At the rev-vdW-DF2 level, the reaction Ir(MeCp)(cod)* + O* → Ir(MeCp)* + cyclo[CH(O)CH2CH2CHCHCH2CH2CH]* on Ir(111) precovered with 7.4 O per nm² (1.61 nm² cell, cod: 1,5-cyclooctadiene) (remark: DFT didn't follow the whole path) shows a Ir-C distance in the transition state (breaking bond) of 2.13 Å, a C-O distance in the transition state (forming bond) of 3.10 Å, a magnitude of the transition state's imaginary frequency (rigid slab) of 113 cm-1, a net Bader charge on the adsorbate in the transition state of 0.01 e and a zero-point correction to the forward barrier of -0.04 eV.